{"compound": "tetragonal double perovskite GaSr2SbO6", "system": "V_O defect, 4e site (0, 0, 0.25)", "method": "r2SCAN with HSE06 band edges", "remark": "further charges may be stable", "ZPL energy for hole capture by the +1 charge state [eV]": 2.37, "reorganization energy for hole capture by the q = +1 defect [eV]": 1.24, "mean phonon energy E_ph for capture of a hole by the +1 charge state [meV]": 49, "lower limit on the Huang–Rhys factor for hole capture by a center of charge +1": 25.1, "classical barrier for nonradiative hole capture in charge state +1 [eV]": 0.26, "vertical emission energy for radiative hole capture by the +1 state [eV]": 1.13}
{"compound": "Co2Mn0.5Zr0.5Sn", "space_group": "Fm-3m, #225", "system": "random substitutional alloy", "method": "r2SCAN", "heat of mixing [meV per atom]": 32.0, "ΔH_mix/[x(1 − x)] [eV per shared site]": 0.512, "net spin magnetic moment per atom [Bohr magnetons per atom]": 0.88, "crystal density [g/cc]": 8.98, "unit-cell volume increase over the Vegard value [%]": 0.6}
{"compound": "SnTa2O6", "space_group": "C2/c", "system": "neutral Sn vacancy, Sn-rich", "method": "r2SCAN", "unrelaxed E_form [eV]": 5.00, "change in total magnetic moment [Bohr magnetons]": 0.0}
{"compound": "La2Si2O7", "space_group": "C2/m", "system": "Eu on La's site, in the growth that favours it most", "method": "r2SCAN with HSE06 band edges", "midgap formation energy [eV]": 0.42}